Simulation summary

With r²SCAN-D4/SMD//B3LYP-D4 with no outer waters, we obtain for the aqueous conversion of [WO2(C2H3O2)(OH)(H2O)2] (distorted octahedral, singlet, ligand bound by 1 carboxyl O) to [WO2(C2H3O2)(OH)(H2O)] (octahedral, singlet, ligand bound by 2 carboxyl O) (balanced by liquid water; ligand, in any protonation state: acetate) (remark: not checked against measurements) a standard Gibbs energy change at 25 °C of -0.7 kJ/mol.
Calculations on a free-standing 3.11 nm thick (110) film of CuAl2 (I4/mcm) (29 atomic layers, both faces Al-terminated and cut 1.35 Å above the next Al layer, with 4.9 N atoms/nm² adsorbed in an ordered layer on the top face, 300 K, current along [001]) with PBEsol on rescaled r²SCAN geometries (remark: not checked against measurements) yield a ballistic conductance per width of 25.5 G₀/nm, a ballistic conductance per cross-sectional area of 0.635 ×10¹⁵ S/m², a ratio to the bulk's ballistic conductance per area of 0.556, a ratio to the bulk's conductivity (at the same constant relaxation time) of 0.387 and a ratio to the clean film's ballistic conductance (along the same crystal direction) of 0.702.